DFT results

Crystal, Symmetry, System, Theory, Remark, Result
HfIrCuAl, F-43m, "(110) surface, 6.6 Å film", r²SCAN, -, mean distance to the closest neighbouring atom 2.614 angstrom; film thickness measured between the outermost atomic centers 4.536 angstrom; shortest interatomic distance 2.563 angstrom
(112̄0) trigonal Y₃C₂ surface, "P3̄m1, no. 164", 3.6 Å thin film, r²SCAN, -, mean distance to the closest neighbouring atom 2.214 angstrom; film thickness measured between the outermost atomic centers 1.847 angstrom; shortest interatomic distance 2.173 angstrom
(100) tetragonal MnIr₂Co surface, "I4̄m2, no. 119", 7.3 Å thin film, GGA-PBEsol, doubtful, mean distance to the closest neighbouring atom 2.514 angstrom; film thickness measured between the outermost atomic centers 5.610 angstrom; shortest interatomic distance 2.452 angstrom
(110) orthorhombic RbAlS₂ surface, "Ama2, no. 40", 10.5 Å thin film, r²SCAN, -, mean distance to the closest neighbouring atom 2.454 angstrom; film thickness measured between the outermost atomic centers 10.16 angstrom; shortest interatomic distance 2.075 angstrom
(101̄1) rhombohedral Ni₆Zn₈Ga surface, "R3̄, no. 148", 11.1 Å thin film, r²SCAN, -, mean distance to the closest neighbouring atom 2.381 angstrom; film thickness measured between the outermost atomic centers 9.753 angstrom; shortest interatomic distance 2.299 angstrom
MoPt3Pd3, P63/m, "(0001) surface, 11.2 Å film", r²SCAN, -, mean distance to the closest neighbouring atom 2.701 angstrom; film thickness measured between the outermost atomic centers 9.155 angstrom; shortest interatomic distance 2.592 angstrom
(110) B2 ScIr surface, "Pm3̄m, no. 221", 13.5 Å thin film, r²SCAN, -, mean distance to the closest neighbouring atom 2.737 angstrom; film thickness measured between the outermost atomic centers 11.47 angstrom; shortest interatomic distance 2.654 angstrom
(100) tetragonal BaPdGeSi₂ surface, "I4mm, no. 107", 4.4 Å thin film, r²SCAN, -, mean distance to the closest neighbouring atom 2.626 angstrom; film thickness measured between the outermost atomic centers 2.893 angstrom; shortest interatomic distance 2.364 angstrom
(010) monoclinic Rb₂MgZn₂Se₄ surface, "C2/m, no. 12", 6.0 Å thin film, HSE06, -, mean distance to the closest neighbouring atom 2.628 angstrom; film thickness measured between the outermost atomic centers 4.621 angstrom; shortest interatomic distance 2.259 angstrom
MgZr₂Au₃, -, "(101) surface slab, ~12 Å thick ({301} of the parent tetragonal lattice), outermost Au replaced by Cu", GGA-PBEsol, -, mean distance to the closest neighbouring atom 2.802 angstrom; separation of the outermost nuclei along the surface normal 10.44 angstrom; nearest-neighbour distance from a substitution site to the rest of the slab 2.680 angstrom
(100) tetragonal ScZrS surface, "P4/nmm, no. 129", 7.2 Å thin film, r²SCAN, -, mean distance to the closest neighbouring atom 2.545 angstrom; film thickness measured between the outermost atomic centers 5.772 angstrom; shortest interatomic distance 2.475 angstrom
(112̄0) rhombohedral CsLaTe₂ surface, "R3m, no. 160", 11.7 Å thin film, HSE06, -, mean distance to the closest neighbouring atom 3.288 angstrom; film thickness measured between the outermost atomic centers 10.32 angstrom; shortest interatomic distance 3.069 angstrom
(010) orthorhombic Pb₃CdSeTe₃ surface, "Amm2, no. 38", 8.8 Å thin film, HSE06, -, mean distance to the closest neighbouring atom 2.871 angstrom; film thickness measured between the outermost atomic centers 9.313 angstrom; shortest interatomic distance 2.748 angstrom
(001) monoclinic LiRuO₃ surface, "P2₁/m, no. 11", 21.3 Å thin film, r²SCAN, -, mean distance to the closest neighbouring atom 1.871 angstrom; film thickness measured between the outermost atomic centers 20.73 angstrom; shortest interatomic distance 1.783 angstrom
Ru4Co, R-3m, "(10-11) surface, 9.1 Å film", GGA-PBEsol, -, mean distance to the closest neighbouring atom 2.526 angstrom; film thickness measured between the outermost atomic centers 8.256 angstrom; shortest interatomic distance 2.469 angstrom
CaLaNiCu, Amm2, "(010) surface, 7.9 Å film", r²SCAN, -, mean distance to the closest neighbouring atom 2.657 angstrom; film thickness measured between the outermost atomic centers 6.325 angstrom; shortest interatomic distance 2.467 angstrom
MgZr2Pt, P4mm, "(110) surface, 9.4 Å film", r²SCAN, -, mean distance to the closest neighbouring atom 2.805 angstrom; film thickness measured between the outermost atomic centers 7.233 angstrom; shortest interatomic distance 2.686 angstrom
Ba₂AuCu, -, "(112̄0) surface slab, ≈9 Å thick, Au → Pt substitution at the outermost Au sites", GGA-PBEsol, -, mean distance to the closest neighbouring atom 2.799 angstrom; separation of the outermost nuclei along the surface normal 6.825 angstrom; nearest-neighbour distance from a substitution site to the rest of the slab 2.489 angstrom
(101) tetragonal Sc₅PdGa₄ surface, "P4/mmm, no. 123", 13.0 Å thin film, r²SCAN, -, mean distance to the closest neighbouring atom 2.798 angstrom; film thickness measured between the outermost atomic centers 12.30 angstrom; shortest interatomic distance 2.617 angstrom
Y3Sn7, Cmmm, "(100) surface, 8.7 Å film", r²SCAN, -, mean distance to the closest neighbouring atom 3.029 angstrom; film thickness measured between the outermost atomic centers 7.304 angstrom; shortest interatomic distance 2.900 angstrom
(101̄0) hexagonal lead selenide surface, "P6₃/mmc, no. 194", 3.6 Å thin film, r²SCAN, -, mean distance to the closest neighbouring atom 2.956 angstrom; film thickness measured between the outermost atomic centers 1.551 angstrom; shortest interatomic distance 2.956 angstrom
(010) orthorhombic ordered Cs₀.₅K₀.₅C surface, "Pnma, no. 62", 5.9 Å thin film, HSE06, -, mean distance to the closest neighbouring atom 2.087 angstrom; film thickness measured between the outermost atomic centers 3.553 angstrom; shortest interatomic distance 1.256 angstrom
(110) tetragonal Ti₃CrRu₄ surface, "P4/mmm, no. 123", 6.4 Å thin film, r²SCAN, -, mean distance to the closest neighbouring atom 2.584 angstrom; film thickness measured between the outermost atomic centers 4.383 angstrom; shortest interatomic distance 2.524 angstrom
(001) monoclinic Y₂Sc₅N₇ surface, "C2/m, no. 12", 14.3 Å thin film, HSE06, -, mean distance to the closest neighbouring atom 2.155 angstrom; film thickness measured between the outermost atomic centers 13.30 angstrom; shortest interatomic distance 1.985 angstrom